Computed values

DFT-r2SCAN predicts that a Cd atom occupying a Si lattice site (Cd_Si) in β-SiC (q = +1, 3 unpaired spins) has a displacement of Cd from the lattice site of 0.01 Å.